Simulation summary

H_i near the a-Al2O3/a-SiO2 interface, amorphous Al2O3 layer, 4.9 Å away from interface 2, bonded to 1 oxygen when the charge is +1 and to 2 aluminum when it is -1 by HSE06 (remark: one site in one model; a metastable level; includes a wider rearrangement of the stack; the H stays a proton, with its electrons on the stack's own atoms; not converged with the cell's size; this method missed its lab check) → (0/-1) charge transition level above the a-Al2O3 VBM 2.06 eV, E_CBM(a-Al2O3) − ε(0/-1) 3.37 eV, (0/-1) charge transition level above the a-SiO2 VBM 2.55 eV, E_CBM(a-SiO2) − ε(0/-1) 4.92 eV